Task: estimate the HSE06 result for RbUO3 in Pm-3m.
Answer: calculated minimum direct band gap 3.76 eV